Computed values

compound	symmetry	case	method	remark	phonon frequency (below which 50% of the heat is carried) [THz]	phonon mean free path (below which 50% of the heat is carried) [nm]
4H-SiC	P63mc	Rh on C's site, 4H polytype, quasi-cubic (k) C site, charge -1, Rh relaxed off the site, no free-carrier scattering, 1e20 defects/cm³, 300 K, relaxation-time approximation	HSE06 (partly with r²SCAN force constants) + T-matrix and Boltzmann transport	the same calculation in r2SCAN missed its lab check on dopants that give free carriers; the defect's scattering is probably a little low; from a small supercell, whose images affect the defect strongly	2.4	1400